| crystal | case | functional | remark | core-electron binding energy shift ΔCEBE of Zn 2p from the Zn mean in the defect-free film [eV] |
|---|---|---|---|---|
| amorphous InGaZnO4 (cooled at 3 K/ps) | Zn atom (neighbours O at 1.93, 1.99 and 2.00 Å; H at 1.66 Å; nearest metal Zn at 2.58 Å; 1.66 Å from the defect) at an O vacancy holding one H (charge -1; as H on metal; the missing O was bonded to 1 In, 1 Ga and 1 Zn; nearest metals In at 1.7 Å, Ga at 1.8 Å, Zn at 2.1 Å, Zn at 2.8 Å and Ga at 3.1 Å) | r²SCAN ΔSCF | not checked against measurements; a learned potential made the glass; metals trap two of the electrons, and in HSE06 such forms are almost never as stable as charge +1; without the cell's charged background, about 0.2 eV higher per unit of positive charge | 0.02 |